Formula; Space group; Case; Method; Result
GeH3F; P21/c; -; r2SCAN+D3(BJ); formation energy from the elements -0.59 eV atom⁻¹
CsNaZn2P2; P4mm, no. 99; -; HSE; calculated smallest valence-to-conduction band gap at the same k-point 1.244 eV
VSn4; I-42m, no. 121; -; PET-OMat-S (machine-learned potential); formation energy from the elements 0.04 eV atom⁻¹
SiGe3N4O2; P1, no. 1; +4.5% biaxial (001) strain at constant perpendicular cell length; HLE17; direction-averaged hole mass mh (harmonic mean) 4.032 m₀
Mn2VS4; C2/m, no. 12; -; PBEsol+DMFT; "largest local d moment surviving at long times in the paramagnet 2.418 μB; largest instantaneous d-shell magnetic moment 2.894 μB"
LuAgO2; P63/mmc, no. 194; -; MACE-MPA-0 (machine-learned potential); atomic volume 15.8 Å^3/atom
La2OIBr; C2/m, no. 12; -; rev-vdW-DF2; density of states within about 0.2 eV of the Fermi energy 0.993 states/eV per atom
MgSnZnSe3; P3m1, no. 156; -; r²SCAN; formation energy from the elements -0.76 eV atom⁻¹